With r²SCAN and HSE06, we obtain for CuSbAsO6 in C2/c a highest polar longitudinal optical phonon frequency of 752 cm⁻¹.
With DFT (r2SCAN), we obtain for K3PdH5 in P4/mbm a highest polar longitudinal optical phonon frequency of 1630 cm⁻¹.